## transition state 2 in the aqueous-phase scission of the Si-Si bond of Si(SiH$_3$)(OH)$_2$-SiH$_3$, a cluster model of Si, by the OH⁻ anion, 6 further explicit waters, etchant at 1 mol/L, associative path; at this point: Si-Si breaks
B3LYP-D4/C-PCM results
internuclear distance of the scissile Si–Si bond to the leaving group: 2.986 Å
magnitude of the imaginary vibrational frequency: 109 cm^-1

## second transition state in the aqueous cleavage of the Si-Si bond of Si(OH)3-Si(GeH3)3 (a cluster model of SiGe) by OH⁻, 3 further explicit waters, etchant at 1 mol/L, associative path; at this point: Si-Si breaks
B3LYP-D4/C-PCM results
internuclear distance of the scissile Si–Si bond to the leaving group: 2.755 Å
magnitude of the imaginary vibrational frequency: 79 cm^-1

## the third intermediate in the aqueous cleavage of the Si-Si bond of SiF3-SiH2SiH3 (a cluster model of silicon) by F⁻, 3 further explicit waters, etchant at 1 mol/L, associative path; at this point: with the bond broken and a new group on the center
B3LYP-D4/C-PCM results
internuclear distance of the scissile Si–Si bond to the leaving group: 6.062 Å
silicon–oxygen distance in the new bond: 1.701 Å
entering group–reaction centre–leaving group bond angle: 2 °

## first transition structure for solution-phase (water) oxidation of the Si–Si linkage of SiH(SiH$_3$)$_2$–SiH$_3$, a silicon cluster model, by HO$_2$⁻, 4 further explicit waters, etchant at 1 mol/L, multistep oxidation; at this point: Si-O forms
B3LYP-D4/C-PCM results
internuclear distance of the scissile Si–Si bond to the leaving group: 2.335 Å
magnitude of the imaginary vibrational frequency: 38 cm^-1

## second intermediate in the aqueous cleavage of the Si-Si bond of SiH(NH2)2-SiH3 (a cluster model of silicon-rich nitride) by HF, 3 further explicit waters, etchant at 1 mol/L, associative path; at this point: adduct
B3LYP-D4/C-PCM results
internuclear distance of the scissile Si–Si bond to the leaving group: 2.353 Å
silicon–fluorine distance in the new bond: 1.729 Å
entering group–reaction centre–leaving group bond angle: 90 °

## first intermediate in the aqueous cleavage of the Si-Si bond of SiH3-SiH3 (a cluster model of silicon) by F⁻, 4 further explicit waters, etchant at 1 mol/L, associative path; at this point: adduct
B3LYP-D4/C-PCM results
internuclear distance of the scissile Si–Si bond to the leaving group: 2.348 Å
silicon–fluorine distance in the new bond: 1.908 Å
entering group–reaction centre–leaving group bond angle: 91 °

## the gas-phase oxidative addition IrCl3 + Si2H6 → Ir(SiH3)2Cl3
ωB97X-D3(BJ) results
remark: a species has a lower, rearranged form
Si···Si separation in the product (cleaved bond): 2.97 Å
Si–Si Mayer bond order in the product (cleaved bond): 0.15
Ir-Si distance of the shorter new bond in the product: 2.35 Å
Ir-Si Mayer bond order of the shorter new bond in the product: 0.89
r(Ir–Si) of the longer newly formed bond in the product: 2.41 Å
Mayer bond order of the longer newly formed Ir-Si bond in the product: 0.77

## first-formed intermediate of Si-Si bond scission in Si(OH)$_3$-SiH$_2$SiH$_3$ (cluster model of silicon) by OH⁻ in aqueous solution, 3 further explicit waters, etchant at 1 mol/L, associative path; at this point: adduct
B3LYP-D4/C-PCM results
internuclear distance of the scissile Si–Si bond to the leaving group: 2.368 Å